formula	symmetry	case	method	result
GeSi₁₁	P4̄m2	(001) plane strained biaxially by +3.6%	PET-OMat-S (machine-learned potential)	strain energy 25.00 meV/atom; mean in-plane normal stress in the tension-positive convention 5.075 GPa
Sn₄GeSi₃	R3m	(0001) plane strained biaxially by +0.5%	GFN1-xTB (tight binding)	V/N 28.0 Å³ per atom